Computed values

PBE0-D3(BJ)//ωB97X-D3(BJ) gives gaseous Ir(N(CH3)2)F5 (remark: spin-contaminated; strong spin-orbit coupling is left out) an energy of the quartet relative to the doublet of 22.5 kJ/mol.

ωB97M(2)//PBE0-D3(BJ) gives gaseous Ta(NMe2)2 an energy of the quartet relative to the doublet of 28.6 kJ/mol.

PBE0-D3(BJ)//ωB97X-D3(BJ) gives gaseous Ni(CH3N(CH3)CH2CH(CH2)O)(dmap) (dmap: 1-dimethylamino-2-propoxide) an energy of the quartet relative to the doublet of 8.2 kJ/mol.

PW6B95-D3(BJ)//ωB97X-D3(BJ) predicts that gaseous Ir(NH2NH)F5 (remark: spin-contaminated; strong spin-orbit coupling is left out) has an energy of the quartet relative to the doublet of 48.8 kJ/mol.